At the RPBE level, palladium cluster (n = 5) on a bare NiAl(110) substrate (most stable structure located, not reacted with the substrate) (remark: the same calculation in r2SCAN+rVV10 missed its lab check; this method wrongly makes the bulk metal magnetic) shows an energy per metal atom referenced to the bulk phase of the metal of -0.20 eV.

At the r2SCAN+rVV10 level, Fe4 cluster adsorbed on monolayer MoTe2 (most stable structure located, not reacted with the substrate) (remark: this method missed its lab check; rests on an intact structure that is metastable against reacting with the surface) shows an energy per metal atom referenced to the bulk phase of the metal of 2.37 eV, a per-atom atomization energy of the supported cluster, to free atoms and the bare surface of 2.51 eV and a splitting energy into 2-atom + 2-atom adsorbed clusters of 0.38 eV.